Computed values

- Ge(100)-p(2×2) (clean, buckled dimers), surface Ge atom (bonded to 3 Ge, and to N of the adsorbate; 0.6 Å below the adsorbate-free surface's top heavy atom; one of 2 alike) beside intact adsorbed Ti(NMe2)4, coverage 0.78 per nm²: r2SCAN ΔSCF on r2SCAN+rVV10 geometries (remark: its lab check passed, but had no case like this; a 3p hole stands in for the 3d one) Ge 3d5/2 core-level binding energy (CLBE, from the surface's pre-adsorption vacuum level, aligned to one measured peak) 33.95 eV, ΔEB(Ge 3d5/2) relative to the substrate line 0.15 eV, initial-state contribution to the Ge 3d5/2 core-level shift relative to the substrate peak 0.08 eV, Ge 3d5/2 core-level shift from the substrate line (final-state part only) 0.07 eV